| formula | system | method | remark | ¹⁷O QCC (C_Q) [MHz] | η_Q |
|---|---|---|---|---|---|
| amorphous InGaZnO4 of low density (5.24 g/cm³) | O atom (bonded to 2 Ga and 2 Zn; 2.85 Å from the defect) at an O vacancy holding one H (charge -1; as H on metal; the missing O was bonded to 2 Ga and 1 Zn; nearest metals Ga at 1.8 Å, Zn at 2.0 Å, Ga at 2.8 Å, Zn at 3.1 Å and Zn at 3.6 Å) | DFT (r2SCAN) | such values missed their lab check; a learned potential made the glass; it may ionize in a larger cell; metals trap two of the electrons, and in HSE06 such forms are almost never as stable as charge +1 | 2.26 | 0.78 |